First-principles data

We ran SevenNet-0 (machine-learned potential) on AlIn$_{6}$Sb$_{7}$ (space group R3m) and found that its c$_{44}$ is 11.86 GPa, its ν$_{VRH}$ is 0.351, its Vickers hardness predicted by an empirical model is 1.970 GPa, its aggregate compressional wave velocity V$_{P}$ is 3.293 km/s, its shear sound speed (polycrystalline) is 1.579 km/s and its θ$_{D}$^el is 160.8 K.
We ran MACE-MPA-0 (machine-learned potential) on AgAs$_{2}$CuN$_{4}$ (space group I$\bar{4}$) and found that its c$_{44}$ is 34.70 GPa, its ν$_{VRH}$ is 0.369, its aggregate compressional wave velocity V$_{P}$ is 4.918 km/s, its shear sound speed (polycrystalline) is 2.241 km/s and its θ$_{D}$^el is 324.6 K.